Computed values

| crystal | symmetry | method | remark | direct absorption onset at α = 1 μm⁻¹ [eV] | calculated absorption onset relative to the band gap [eV] | direct absorption onset at α = 10 μm⁻¹ [eV] | 589 nm absorption coefficient due to k-conserving transitions [per μm] | theoretical maximum power conversion efficiency of a 0.5 μm thick solar cell from direct absorption [%] |
|---|---|---|---|---|---|---|---|---|
| Sr2BiTaO6 | P4mm | r²SCAN shifted to the HSE06 gap | - | 3.32 | 0.29 | 3.49 | 0.00 | 1.9 |
| V3OF11 | P21 | r²SCAN+U+rVV10 shifted to the HSE06 gap | - | 3.59 | 0.05 | 4.11 | 0.00 | 0.9 |
| MgZnSe2 | Pmc21 | r²SCAN+rVV10 shifted to the HSE06 gap | - | 3.04 | 0.04 | 4.23 | 0.00 | 4.1 |
| C12H8N4O14Pr2 | C2/c | r²SCAN+rVV10 shifted to the HSE06 gap | 4f levels left out | 4.58 | 0.04 | 4.68 | 0.00 | 0.0 |
| LiNbO3 | P21/c | r²SCAN shifted to the HSE06 gap | - | 4.95 | 0.06 | 5.12 | 0.00 | 0.0 |
| Ac2(CN2)S2 | C2/m | r²SCAN shifted to the HSE06 gap | - | 4.40 | 0.32 | 4.80 | 0.00 | 0.0 |
| K3InF4 | Pmn21 | r²SCAN shifted to the HSE06 gap | - | 4.47 | 0.30 | 4.48 | 0.00 | 0.0 |
| CsRb2CdCl5 | I4/mcm | r²SCAN+rVV10 shifted to the HSE06 gap | - | 4.95 | 0.12 | 6.43 | 0.00 | 0.0 |
| C4H18Cl4MnN8O4 | P21/c | r²SCAN+rVV10 shifted to the HSE06 gap | - | 6.40 | 1.67 | 6.77 | 0.00 | 0.0 |
| NaAlAsH | P63mc | r²SCAN shifted to the HSE06 gap | - | 3.39 | 0.60 | 3.73 | 0.00 | 1.4 |
| Na4TlY3O8 | R-3m | r²SCAN shifted to the HSE06 gap | - | 3.30 | 0.32 | 4.01 | 0.00 | 2.1 |
| Na5VO5 | Pbcm | r²SCAN shifted to the HSE06 gap | - | 3.70 | 0.02 | 3.80 | 0.00 | 0.6 |